| formula | space group | case | functional | remark | result |
|---|---|---|---|---|---|
| an extra Mg atom in fluorosilicate glass (SiOF) with 7% F | - | mean over cells' lowest sites | PBEsol on r2SCAN geometries | not checked against measurements; the glass is a bond-switching model | (0/+2) charge transition level above the VBM 3.29 eV |
| Si(111) covered by 1 ML H (one per top Si atom) | - | etch step (*Si)SiI3 + H(g) → *Si• + SiHI3(g) (H• breaking the last Si-Si back bond), 1.15 nm² cell | RPBE//r2SCAN+rVV10 | not checked against measurements | binding energy of the reactant on the surface before reaction (negative if bound) 0.07 eV; ΔE (separated reactants → separated products) -1.79 eV; reaction energy with products still adsorbed, relative to the separated reactants -1.58 eV; desorption energy of the gaseous reaction product -0.20 eV |
| amorphous-phase InGaZnO₄ | - | Ga atom (bonded to 4 O; 3.87 Å from the defect) at an O vacancy (charge 0; the missing O was bonded to 1 In, 1 Ga and 2 Zn; nearest metals In at 1.7 Å, Zn at 1.9 Å, Zn at 2.1 Å, Ga at 2.6 Å and In at 3.3 Å) | LAK on r2SCAN geometries | such values missed their lab check; a learned potential made the glass | C_Q(⁷¹Ga) 24.6 MHz |
| gas-phase formation of MoO₂ClI and HI from MoO₂I₂ and HCl by protonolysis | - | - | ωB97M-V//ωB97X-D3(BJ) | this method missed its lab check on activation energies | H(TS) − H(separated reactants) at 298 K on the singlet (S = 0) surface 60.2 kJ/mol |
| Ge–O bond cleavage in Ge(OH)₃-OGe(OH)₃ (a cluster model of GeO₂) by HF together with H₃O⁺ in aqueous solution | - | 3 further explicit waters, etchant at 1 mol/L, its parts already together, associative path | ωB97M-V/SMD//B3LYP-D4 | this method missed its lab check | ΔE_el(separated reactants → product complex) -72.2 kJ/mol |
| polar orthorhombic (Pca21) Hf0.5Zr0.5O2 with uncompensated vacancies on 3.12% of the O sites | - | stress-free, one quasi-random Hf16Zr16O62 cell, single domain, axis 1 the long one and 3 along the polarization as counted from fluorite | r2SCAN | not checked against measurements | e33 piezoelectric coefficient -1.66 C m⁻²; e31 piezoelectric coefficient -1.62 C m⁻²; e32 piezoelectric coefficient -1.58 C m⁻²; e15 piezoelectric coefficient -0.25 C m⁻²; e24 piezoelectric coefficient 0.67 C m⁻² |
| SiMe4 adsorbed on W(110), with half a layer of O in threefold hollows (2×1) | - | coverage 0.88 per nm², intact | r2SCAN+rVV10 | not checked against measurements | E_ad (negative values indicate attraction to the surface) -0.50 eV |
| antiparallel SnSe₂ homobilayer with an interlayer registry midway between AbC AcB and AbC BaC | - | at +4% biaxial strain, sites lettered from the bottom, anions in capitals | optB86b-vdW | not checked against measurements; sensitive to the choice of valence shells | stacking energy ΔE_stack relative to the AbC AcB registry 37.36 meV per unit cell; perpendicular distance between facing atomic planes of neighbouring layers 2.881 angstrom |
| the reaction cyclo[CH(SiH3)CHCHCHCH]* → (Cp)* + SiH3* on Co/Si-terminated CoSi2(110) | - | - | rev-vdW-DF2 | it probably has a faster way to split | Si–C distance in the transition state, breaking bond 2.29 angstrom; rigid-slab imaginary frequency at the first-order saddle point, given as a positive number 334 cm^-1; Bader charge on the adsorbate in the transition state (net) -1.81 e; zero-point energy correction to the forward activation energy -0.09 eV |
| aqueous species Fe(H₃SiO₄)(OH)(H₂O)₄⁺ | - | octahedral, sextet, ligand bound by 1 O, protonated at O ×3; ligand, in any protonation state: silicate | ωB97M-V/SMD//B3LYP-D4 with no outer waters | - | Fe–O(ligand) Wiberg bond index 0.47; Wiberg bond index (WBI) between Fe and the hydroxo ligand 0.61; lowest Wiberg index between iron and an aqua ligand 0.15; maximum Fe–OH₂ Wiberg bond index 0.20 |
| first intermediate in the aqueous cleavage of the Si-Si bond of SiH2(OH)-SiH3 (a cluster model of silicon) by HF | - | 3 further explicit waters, etchant at 1 mol/L, associative path; at this point: adduct | ωB97M-V/SMD//B3LYP-D4 | - | Wiberg bond order (WBO) of the silicon–silicon bond to the leaving group 0.94; IAO-derived charge of the silicon center 0.91 e; intrinsic atomic orbital (IAO) charge of the departing silicon 0.30 e; Wiberg bond index (WBI) for the new Si-F bond 0.34 |
| α-cristobalite SiO₂(101) surface with 4.9 single silanol groups per nm² | - | C atom (bonded to 3 H and C; one of 6 alike) of intact adsorbed Al(iBu)3, coverage 0.61 per nm² | r2SCAN on r2SCAN+rVV10 geometries | - | initial-state Bader charge of C (no core hole) 0.02 e; q_Bader(C) with the core hole (hole charge included) -1.11 e; Bader electron gain ΔN of the adsorbate in response to core ionization (overestimates the transferred charge) 0.04; max–min spread in initial-state C 1s chemical shifts among like atoms 0.71 eV |
| aqueous half-reaction [RuF3(OH)2(H2O)]⁻ + e⁻ ⇌ [RuF3(OH)2(H2O)]²⁻ | - | - | ωB97M-V/SMD//B3LYP-D4 with 12 explicit outer waters | the method's mean absolute error on like measurements is 0.19 V | standard redox potential (vs. SHE) 0.44 V |
| oxygen vacancy (V_O) close to the interface between amorphous Al₂O₃ and amorphous InGaZnO₄ | - | 2.5 Å into the amorphous InGaZnO4 from interface 2, total charge +1, reaction: H in the O vacancy → the vacancy + H on a nearby anion | r2SCAN | one path at one site in one model; an end point may not be fully relaxed; may include a change elsewhere in the stack; the end is hardly a minimum; the products have a lower arrangement; not checked against measurements | energy change of the reaction (products minus reactants) 0.85 eV |
| MgCp2 adsorbed on bare AlN(10-10) | - | coverage 1.08 per nm², intact | r2SCAN+rVV10 | partly dissociated, with a bond stretched by over 18% | Bader charge on the adsorbate (net, positive for electron loss) -0.05 e; shift in the local vacuum level above the surface upon adsorption -0.90 eV |
| amorphous Al₂O₃ with 7.2 OH per 100 Å² of surface | - | WCl5 adsorbed, 1.11 nm² cell | r2SCAN+rVV10 | not checked against measurements; includes a surface proton's move; one patch of a glass that a learned potential made; the adsorbed molecule has a nearly broken bond; the slab has a lower form | non-dissociative adsorption energy (negative if bound) -2.25 eV |
| adsorbed O₂ on Al/Rh-terminated RhAl(110) | - | - | rev-vdW-DF2 | some starts fell apart, so it may be short-lived | adsorption-induced change in zero-point energy 0.03 eV; Bader charge on the adsorbate (net) -1.43 e; work function change upon adsorption at one adsorbate per 1.01 nm² 0.21 eV; highest unscaled harmonic adsorbate frequency ω_max 477 cm^-1 |
| LiPtGa2 | Fm-3m | (111) top surface, current in that plane and perpendicular to [10-1], single crystal with fully diffuse surfaces | r2SCAN + a Boltzmann size-effect model | not checked against measurements; its bulk resistivity comes from a calculation that missed its lab check | ρ_film (5 nm, 295 K) 22.6 uOhm cm; ρ_film (10 nm, 295 K) 16.4 uOhm cm; ρ_film (20 nm, 295 K) 13.3 uOhm cm |
| lead impurity at the CSL Σ5 (310)[001] symmetric tilt boundary in fcc copper | - | one solute atom per 0.81 nm² | r2SCAN | only its sign was checked against measurements | change in ideal work of separation per segregant atom, Rice-Wang thermodynamic model, segregant remaining at its as-fractured site (negative if embrittling) -1.01 eV; change in work of separation per unit area (solute left in its as-cleaved position) -0.20 J m⁻² |
| m-hafnium oxide | - | W(Hf), net spin 2 μB at charge 0 and 3 μB at charge -1 | r2SCAN | such energies were too low in their lab check | vertical photoionisation energy for electron release from charge state -1 1.70 eV |
| Si dangling bond back-bonded to two Si and one O near the interface of the HfO₂/SiO₂/Si(001) stack | - | 0.5 Å into the Si from interface 4, the lower (001) face of Si against SiO2, total charge +1, reaction: Si-H → bare Si + H on a nearby anion | r2SCAN | one path at one site in one model; the products have a lower arrangement; the same calculation in HSE06 missed its lab check | energy of the final state relative to the neutral passivated site alone and a hole at the valence edge of Si 2.31 eV |
| decomposition of surface-bound RuI₂ to surface-bound RuI and iodine adatom on Ru(0001) | - | - | harmonic transition-state theory on r2SCAN+rVV10//rev-vdW-DF2 | the same calculation in rev-vdW-DF2 missed its lab check on barriers; a pose with a barely broken bond is lower | log10 of the reverse rate constant in s⁻¹ at 300 °C, per site at unit coverages 11.4 |
| Re on Mo's site in free-standing monolayer MoS2 (2H) under 2% biaxial compression | - | - | r2SCAN+rVV10 | - | equilibrium charge state at midgap 1 e |
| gaseous WS3⁻ | - | doublet, anion of: tungsten trisulfide | ωB97X-D3(BJ) | - | central atom–ligand distance d(W–S) 2.157 angstrom; S–W–S valence angle 120 degrees |